Simulation summary

- beta-Ga2O3 in C2/m, Ca on Ga's site next to Li on Ga's site, charge 0, spin 1/2, on the Ga site with 4 O at a mean 1.84 Å and the Ga site with 6 O at a mean 2.00 Å, about C1 symmetry, nucleus: Ca with 6 O at 2.15 to 2.44 Å, part of the defect, 2.43 Å from the atom with the most spin: r2SCAN on HSE06 geometries (remark: the isotropic part lacks core polarization) isotropic ⁴³Ca hyperfine coupling a 1.19 MHz, anisotropic ⁴³Ca hyperfine constant b (A∥ = a + 2b) -0.23 MHz
- wurtzite gallium mononitride, Al_Ga-Ca_Ga associate, charge +1, spin 1, about C1 symmetry, nucleus: Ca with 4 N at 2.19 to 2.27 Å, part of the defect, 2.27 Å from the atom with the most spin: r2SCAN on HSE06 geometries (remark: the isotropic part lacks core polarization) isotropic ⁴³Ca hyperfine coupling a -2.68 MHz, anisotropic ⁴³Ca hyperfine constant b (A∥ = a + 2b) 2.52 MHz
- wurtzite aluminium nitride, B_Al-Ca_Al associate, charge +1, spin 1, about C1 symmetry, nucleus: Ca with 5 N at 2.18 to 2.92 Å, part of the defect, 2.92 Å from the atom with the most spin: PBEsol on HSE06 geometries (remark: the isotropic part lacks core polarization) isotropic ⁴³Ca hyperfine coupling a 1.81 MHz, anisotropic ⁴³Ca hyperfine constant b (A∥ = a + 2b) -3.15 MHz
- alpha-aluminum(III) oxide in R-3c, rhombohedral, Ca_Al-Ge_Al associate, charge +2, spin 1, about C1 symmetry, nucleus: Ca with 6 O at 2.07 to 2.35 Å, part of the defect, 4.13 Å from the atom with the most spin: hybrid DFT (HSE06) (remark: the isotropic part lacks core polarization) isotropic ⁴³Ca hyperfine coupling a -12.5 MHz, anisotropic ⁴³Ca hyperfine constant b (A∥ = a + 2b) -1.68 MHz